We ran RPBE on r2SCAN+rVV10 geometries on (001)-oriented polar orthorhombic Hf₀.₅Zr₀.₅O₂ (space group Pca2_1) between short-circuited oxygen-terminated IrO₂(100) electrodes (8 cation planes thick, ordered alloy, rutile IrO2 strained to fit the film, abrupt single-domain model, polarization counted from cubic fluorite, polarized from bottom to top, with one O moved from the film's outermost layer into the electrode at the top interface, one per 79 Å², neutral cell) (remark: not checked against measurements; an electrode reconstructed; an unfinished lab check has two electrodes in the wrong order; the film became distorted at an interface) and found that its energy to move that O into the electrode is 4.72 eV.
When a shorted metal-ferroelectric-metal structure of Pca2_1 Hf₀.₅Zr₀.₅O₂(001) with Pt(111) as top and bottom electrodes (8 cation planes thick, ordered alloy, fcc Pt strained to fit the film, abrupt single-domain model, polarization counted from cubic fluorite, polarized from bottom to top, with one O moved from the film's outermost layer into the electrode at the top interface, one per 53 Å², neutral cell) is calculated with PBEsol on r2SCAN+rVV10 geometries (remark: not checked against measurements; the electrode is strained by up to 5.7%; an unfinished lab check has two electrodes in the wrong order), the energy to move that O into the electrode is 3.73 eV.